Computed values

formula; symmetry; system; theory; remark; surface energy [J m-2]
ordered InP0.75As0.25; #160; (11-20) slab, 6.3 Å thin film; HSE12; doubtful: it includes the strain energy of another functional's geometry; 0.71
CoCu2; #187; (11-20) slab, 3.7 Å thin film; DFT (PBEsol); -; 2.20
Ag3Cu2Al2; #160; (11-20) slab, 7.0 Å thin film; EAM (force field); -; 1.23
sodium iodate; #62; (100) slab, 6.4 Å thin film; HSEsol; doubtful: it includes the strain energy of another functional's geometry; 0.32
Ta2MnRu; P4/mmm; (110) surface, 4.3 Å film; MACE-MPA-0 (machine-learned potential); -; 2.14
HfB12; Fm-3m; (001) surface, 11.0 Å film; PET-OMAD-S (machine-learned potential); -; 3.50
fluorite protactinium dioxide; -; (110) slab, 9.5 Å thin film; HSE06 hybrid DFT; doubtful: it includes the strain energy of another functional's geometry; 1.39
Mg2Y3Au3Zn; #38; (010) slab, 19.5 Å thin film; optB88-vdW; doubtful: it includes the strain energy of another functional's geometry; 1.56